Computed values

Q: What does r²SCAN give for Fe1 Ni2 (001) in No. 141 (film thickness 10.5 Å)?
A: The electron work function is 4.7 eV.

Q: What does LDA give for Cu2 Ga1 Ni1 Sc4 (11-20) in No. 166 (film thickness 11.4 Å)?
A: The electron work function is 3.8 eV.

Q: What does optB88-vdW give for a (100) film of Rb3NiO2 (about 9 Å thick, with K for the outermost Rb)?
A: The electron work function is 1.2 eV.

Task: estimate the HSE06 result for a film, in (110) orientation, of La1 Mg8 (slab thickness ca. 14 Å, Miller indices {100} in the underlying cubic lattice, Ca substitution at the outermost Mg positions).
Answer: electron work function 3.1 eV

Task: estimate the r2SCAN+rVV10 result for Co1 Ta5 (010) in No. 65 (film thickness 6.6 Å).
Answer: electron work function 4.8 eV

Q: What does GGA-PBEsol give for a (0001) film of BaPb3 (about 14 Å thick, with In for the outermost Pb)?
A: The electron work function is 3.2 eV.

Q: What does GGA-PBEsol give for Cr1 Ru4 Ti3 (110) in No. 123 (film thickness 6.4 Å)?
A: The electron work function is 4.7 eV.

Q: What does GGA-PBEsol give for a film, in (010) orientation, of Ga1 Ir1 La1 Y1 (~10 Å thick, indexed on the ordered crystal's axes)?
A: The electron work function is 3.0 eV.

Task: estimate the HISS result for Al1 Ru4 Ti5 (110) in No. 123 (film thickness 8.7 Å).
Answer: electron work function 4.8 eV

Task: estimate the r²SCAN result for the (100) surface of marcasite-type NiSe2 in Pnnm (4.8 Å film).
Answer: electron work function 5.0 eV

Task: estimate the r2SCAN+SOC result for the (001) surface of TiTa2W2Mo4 in C2/m (13.4 Å film).
Answer: electron work function 4.7 eV

Task: estimate the HSE06 result for antifluorite K2IrBr6 (111) (film thickness 17.6 Å) (remark: doubtful: the cells may be in different spin or electronic states, so their differences needn't come from the stated change).
Answer: electron work function 6.6 eV

Task: estimate the r²SCAN result for a (101) film of TiBi2 (about 9 Å thick, with Pb for the outermost Bi).
Answer: electron work function 3.9 eV

Task: estimate the r2SCAN+rVV10 result for Ge1 Sc1 Zr1 (001) in No. 129 (film thickness 7.5 Å).
Answer: electron work function 3.1 eV

Q: What does HISS give for the (10-10) surface of In3PAs2 in P-3m1 (13.7 Å film)?
A: The electron work function is 4.7 eV.

Q: What does r2SCAN+D3(BJ)-ATM give for the (11-20) surface of V2CGe in P63/mmc (5.9 Å film)?
A: The electron work function is 4.2 eV.